Simulation summary

A C–Si defect pair (CO–SiGa) in monoclinic gallium(III) oxide was studied in HSE (remark: C_O–Si_Ga(+5) may not be converged; shallow levels aren't counted), where its highest stable charge equals 5 e.

Within HSE, a Si–Zr defect pair (SiHf–ZrHf) in polar orthorhombic hafnia in Pca21, orthorhombic (remark: shallow levels aren't counted) is found to have a highest stable charge of 1 e and a lowest stable charge of -2 e.

Within HSE, a Ge–La defect pair (GeZr–LaZr) in m-zirconium dioxide (remark: shallow levels aren't counted) is found to have a highest stable charge of 2 e and a lowest stable charge of -3 e.

Mg on B's site next to Mg on B's site in h-BN in P63/mmc was studied in HSE (remark: Mg_B–Mg_B(+2) can rearrange into a lower defect; the host may rearrange around Mg_B–Mg_B(+2); Mg_B–Mg_B can rearrange into a lower defect; shallow levels aren't counted), where its highest stable charge equals 2 e.

Within HSE, a C–F defect pair (CAl–FO) in alpha-aluminum oxide (remark: C_Al–F_O can rearrange into a lower defect; shallow levels aren't counted) is found to have a highest stable charge of 3 e.

A vacancy–H defect pair (V_Sn–H_i) in rutile tin dioxide in P42/mnm, tetragonal was studied in HSE (remark: v_Sn–H_i(+1) can rearrange into a lower defect; the host may rearrange around v_Sn–H_i(+1); v_Sn–H_i can rearrange into a lower defect; shallow levels aren't counted), where its highest stable charge equals 1 e.

Within HSE, an As–Ti defect pair (AsSi–TiSi) in 4H-silicon carbide in P63mc, hexagonal (remark: shallow levels aren't counted) is found to have a highest stable charge of 1 e and a lowest stable charge of 0 e.

Within HSE, H in an interstitial position (H_i) in zinc-blende gallium arsenide in F-43m, cubic (remark: shallow levels aren't counted) is found to have a highest stable charge of 1 e and a lowest stable charge of -1 e.